CCl₃F₃Pb (space group C2/m); B3PW91; calculated band gap 4.15 eV
C₆H₁₂Se₂ (space group P1̄); HSE06+D3; calculated smallest direct gap 2.920 eV
La-Bi compound La₂Bi (space group I4/mmm), keeping the La₂Sb lattice; r2SCAN; mean distance to the nearest neighbour 3.321 Å; mean distance from the Bi site to its 9 nearest neighbours 3.400 Å
niobium cobalt germanide (NbCoGe) (space group Pnma), uniaxial [001] strain of +2.25%, laterally clamped; r2SCAN; mean distance to the nearest neighbour 2.457 Å; shortest distance from Co to its first shell of neighbours 2.352 Å; longest distance from Co to its first shell of neighbours 3.006 Å
Mg-Zn-La-In compound MgZnLa₂In₂ (space group Immm); r2SCAN; elastic Debye temperature 235.8 K
Ga₃PAs₂ (space group C2/c); optB88-vdW; density of states within about 0.4 eV of the Fermi level 0.473 states/eV per atom
CoAu₃C₆N₆ (space group P3̄1m); MS1 (remark: doubtful: it includes the strain energy of another functional's geometry); energy of formation 0.42 eV per atom
ruthenium iron oxide (RuFeO₃) (space group R3c); CHGNet 0.3.0 (machine-learned potential) (remark: doubtful: it relaxed to a cell whose proportions differ from the given one's by over 8%); volume 10.8 Å³ per atom
C₁₈H₁₀Cl₂N₂ (space group P2₁/c); HSE06+D3 (remark: doubtful); mean electron mass 3.25 electron masses
Hf₄SnS₃Se₇ (space group P3m1), +0.8% uniaxial deformation along [11̄00]; PET-MAD-S 1.6+D3(BJ) (machine-learned potential); energy relative to the unstrained cell 0.536 meV/atom; uniaxial stress, positive in tension 0.891 GPa
sodium chromite (space group C2/m); SCAN+rVV10; largest spin moment on one atom 2.788 μB
Zr-Cd compound ZrCd₂ (space group I4₁/amd), biaxially strained by -2.25% in the (001) plane; PBEsol; density of states within about 0.4 eV of the Fermi level 0.852 states/eV per atom; energy relative to the unstrained cell 7.744 meV/atom; mean in-plane stress, positive in tension -2.758 GPa